First-principles data

Au4MnGa in Cmmm | MACE-MPA-0 (machine-learned potential) | heat of formation -0.12 eV per atom
Al3P2As in P3m1 | PET-MAD-S 1.6 (machine-learned potential) | heat of formation -0.69 eV per atom
Ca3TiN3 in Cmcm | r2SCAN (remark: doubtful: it includes the strain energy of another functional's geometry) | heat of formation -1.24 eV per atom
Y3ScAl4 in Im-3m | PET-OMAD-S (machine-learned potential) | heat of formation -0.42 eV per atom
Ba2SrIrSe6 in Fm-3m | r2SCAN | heat of formation -1.19 eV per atom
Zr4B3C in Pm-3m | r2SCAN | heat of formation -0.58 eV per atom
TiNi2Al5 in P2/m | PBEsol | heat of formation -0.26 eV per atom
Hf2FeNi9 in P4/mmm | r2SCAN+rVV10 (remark: doubtful: it includes the strain energy of another functional's geometry) | heat of formation -0.34 eV per atom
Nb4CoNi3Ge4 in I-42m | PBEsol | heat of formation -0.50 eV per atom
InMnGaF6 in P312 | LDA | heat of formation -2.35 eV per atom
LiTaOsSn in F-43m | HSE06 | heat of formation -0.43 eV per atom
MgLa2NbO6 in R-3 | LAK (remark: doubtful: it includes the strain energy of another functional's geometry) | heat of formation -3.33 eV per atom
NbMo in R-3m | TPSS (remark: doubtful: it includes the strain energy of another functional's geometry) | heat of formation 0.28 eV per atom
Ag3SnTe4 in Pmn21 | PBEsol | heat of formation -0.05 eV per atom
In3PtAu2 in P4/mmm | PBEsol | heat of formation -0.19 eV per atom
CuHg2TlSe4 in Cm | PBEsol | heat of formation -0.20 eV per atom